When PbI$_{2}$(0001) (P6$_{3}$mc) [4H polytype] with a Li$_{2}$S(111) (Fm$\bar{3}$m) overlayer is calculated with r2SCAN+rVV10, the work of separation per unit area is 0.194 J/m^2, the smallest cross-interface atomic separation is 3.05 Å and the potential step due to the interface dipole is -0.0574 eV. When monolayer SnS on a Mo(111) electrode is calculated with r2SCAN+rVV10 with HSE06 band edges (remark: the sheet didn't stay whole; this method failed a lab check: a barrier's change between two contacts, against spectra), the Φ$_{Bn}$ is 0.638 eV and the Φ$_{Bp}$ is 1.50 eV. We ran r2SCAN+rVV10 on F-43m InSb(110) on F-43m YPtSb(110) and found that its work of separation per unit area is 1.57 J/m^2, its smallest cross-interface atomic separation is 2.80 Å and its potential step due to the interface dipole is 0.234 eV. When MgO(100) (Fm$\bar{3}$m) with a ZrTe$_{3}$(001) (P2$_{1}$/m) overlayer is calculated with r2SCAN+rVV10 (remark: this method failed a lab check: work of separation), the work of separation per unit area is 0.378 J/m^2. We ran r2SCAN+rVV10 with HSE06 band edges on the ZnGeP$_{2}$(100) (I$\bar{4}$2d)/CaGeN$_{2}$(001) (I$\bar{4}$2d) heterojunction and found that its VBO (ZnGeP$_{2}$ relative to CaGeN$_{2}$) is 1.36 eV and its CBO (ZnGeP$_{2}$ relative to CaGeN$_{2}$) is -0.781 eV. We ran r2SCAN+rVV10 on Mo$_{2}$C(010) (Pbcn) with a Ta$_{2}$C(0001) (P$\bar{3}$m1) overlayer and found that its work of separation per unit area is 5.33 J/m^2, its smallest cross-interface atomic separation is 2.17 Å and its contact potential is 0.647 eV. When AlN(11$\bar{2}$0) (P6$_{3}$mc) with an Ir$_{2}$P(110) (Fm$\bar{3}$m) overlayer is calculated with r2SCAN+rVV10, the smallest cross-interface atomic separation is 2.11 Å and the potential step due to the interface dipole is 0.948 eV. When P-3m1 SiTe2(0001) on P-6m2 GaSe(0001) is calculated with r2SCAN+rVV10 (remark: this method failed a lab check: work of separation), the work of separation per unit area is 0.272 J/m^2. When Bi$_{2}$TeO$_{6}$(111) (Cmce) with an Al(111) (Fm$\bar{3}$m) overlayer is calculated with r2SCAN+rVV10 (remark: this method failed a lab check: work of separation), the work of separation per unit area is 3.45 J/m^2. We ran r2SCAN+rVV10 on BeTe(100) (F$\bar{4}$3m) with a PdCu$_{3}$(100) (Pm$\bar{3}$m) overlayer and found that its smallest cross-interface atomic separation is 2.24 Å and its potential step due to the interface dipole is -0.139 eV. When Cu$_{2}$HgSiS$_{4}$(010) (Pmn2$_{1}$) with a ThN(111) (Fm$\bar{3}$m) overlayer is calculated with r2SCAN+rVV10, the smallest cross-interface atomic separation is 2.81 Å and the potential step due to the interface dipole is -1.45 eV. When the DyCl$_{3}$(010) (Cmcm)/ZnS(110) (F$\bar{4}$3m) heterojunction is calculated with r2SCAN+rVV10 with HSE06 band edges (remark: 4f levels left out), the VBO (DyCl$_{3}$ relative to ZnS) is -1.71 eV and the CBO (DyCl$_{3}$ relative to ZnS) is -0.330 eV. We ran r2SCAN+rVV10 on NdOCl(001) (P4/nmm) with a Ti$_{3}$Al(0001) (P6$_{3}$/mmc) overlayer and found that its smallest cross-interface atomic separation is 2.39 Å and its potential step due to the interface dipole is 0.727 eV. We ran r2SCAN+rVV10 on CdTe(100) (F$\bar{4}$3m) with a FeRh(100) (Pm$\bar{3}$m) overlayer and found that its smallest cross-interface atomic separation is 2.58 Å and its potential step due to the interface dipole is 0.207 eV. When Hf3N2 [R-3c] is calculated with r2SCAN+rVV10, the net magnetization is 0.00 μ_B/atom. When the Li$_{3}$Sb(100) (Fm$\bar{3}$m)/NaI(100) (Fm$\bar{3}$m) heterojunction is calculated with r2SCAN+rVV10 with HSE06 band edges, the VBO (Li$_{3}$Sb relative to NaI) is 3.78 eV and the CBO (Li$_{3}$Sb relative to NaI) is 0.343 eV. When the In$_{0.1875}$Ga$_{0.8125}$As$_{0.6875}$Sb$_{0.3125}$–In$_{0.125}$Al$_{0.625}$Ga$_{0.25}$As$_{0.625}$Sb$_{0.375}$ heterointerface on a (001) InP substrate is calculated with HSE06+SOC, the CBO (In$_{0.125}$Al$_{0.625}$Ga$_{0.25}$As$_{0.625}$Sb$_{0.375}$ relative to In$_{0.1875}$Ga$_{0.8125}$As$_{0.6875}$Sb$_{0.3125}$) is 0.694 eV, the VBO (In$_{0.1875}$Ga$_{0.8125}$As$_{0.6875}$Sb$_{0.3125}$ relative to In$_{0.125}$Al$_{0.625}$Ga$_{0.25}$As$_{0.625}$Sb$_{0.375}$) is 0.217 eV, the computed bandgap of In$_{0.1875}$Ga$_{0.8125}$As$_{0.6875}$Sb$_{0.3125}$ is 0.569 eV and the computed bandgap of In$_{0.125}$Al$_{0.625}$Ga$_{0.25}$As$_{0.625}$Sb$_{0.375}$ is 1.48 eV. We ran a fit to the RPA's screening (on r2SCAN's bands) on CaZrO$_{3}$ [R$\bar{3}$, #148] and found that its range-separation parameter of the model dielectric function is 1.42 Å⁻¹. When BeO(10$\bar{1}$0) (P6$_{3}$mc) with a TaN(100) (Fm$\bar{3}$m) overlayer is calculated with r2SCAN+rVV10 (remark: this method failed a lab check: work of separation), the work of separation per unit area is 0.993 J/m^2. When P42/mnm MgF2(100) on I-42d AgInTe2(110) is calculated with r2SCAN+rVV10 with HSE06 band edges, the VBO (MgF$_{2}$ relative to AgInTe$_{2}$) is -5.81 eV and the CBO (MgF$_{2}$ relative to AgInTe$_{2}$) is 3.03 eV. We ran r2SCAN+rVV10 on Im-3m W(100) on P4/mmm SrNb4O6(001) and found that its work of separation per unit area is 2.52 J/m^2, its smallest cross-interface atomic separation is 2.12 Å and its contact potential is 1.53 eV. When the (010) surface of Sc3P [Cmcm] is calculated with PBEsol, the surface energy is 1.32 J/m^2. We ran r2SCAN+rVV10 on P4/nmm LaOF(101) on P-3m1 La2O3(0001) and found that its work of separation per unit area is 1.61 J/m^2, its smallest cross-interface atomic separation is 2.36 Å and its potential step due to the interface dipole is 0.504 eV. We ran r2SCAN+rVV10 with HSE06 band edges on ZrAl$_{3}$(001) (I4/mmm) on BeSe(110) (F$\bar{4}$3m) (remark: this method failed a lab check: a barrier's change between two metals on one substrate) and found that its Φ$_{Bn}$ is 1.32 eV and its Φ$_{Bp}$ is 2.02 eV.